Simulation summary

PBEsol run on a single Bi adatom on Si(111), with one H on each top Si atom, unreacted with the surface (remark: the same calculation in r2SCAN+rVV10 missed its lab check; rests on an intact structure that is metastable against reacting with the surface) finished: adsorption energy relative to the isolated gas-phase atom (positive = exothermic) = 0.15 eV